DFT results

According to r2SCAN+rVV10, the ligand transfer F* + HI → I* + HF, which hands I to a top Sc atom (originally bonded to 5 F) on ScF3(100) at its fivefold site (1.62 nm² cell) (remark: not checked against measurements) has an energy of the deepest well located, relative to the separated reactants of -1.41 eV and an energy of the separated products relative to the most strongly bound state found of 1.41 eV. According to RPBE//r2SCAN+rVV10, the ligand transfer F* + Al(C2H5)3 → C2H5* + AlF(C2H5)2, which hands C2H5 to a top Hf atom (originally bonded to 6 F) on non-crystalline HfF₄ (periodic surface cell, 1.39 nm² in area) (remark: not checked against measurements; one site of one small amorphous model) has an energy of the deepest well located, relative to the separated reactants of -0.07 eV and an energy of the separated products relative to the most strongly bound state found of 0.41 eV. According to RPBE//r2SCAN+rVV10, the ligand transfer F* + BBr3 → Br* + BFBr2, which hands Br to the added Al atom (originally bonded to 5 F) on α-AlF₃ (01-12) surface with one additional AlF₃ unit on it (periodic surface cell, 1.92 nm² in area) (remark: not checked against measurements) has an energy of the deepest well located, relative to the separated reactants of -0.15 eV and an energy of the separated products relative to the most strongly bound state found of -0.13 eV. According to r2SCAN+rVV10, the ligand transfer F* + HCl → Cl* + HF, which hands Cl to the added Zn atom (originally bonded to 5 F) on ZnF₂(110) + 1 ZnF₂ unit (periodic surface cell, 1.65 nm² in area) (remark: not checked against measurements) has an energy of the deepest well located, relative to the separated reactants of -1.11 eV.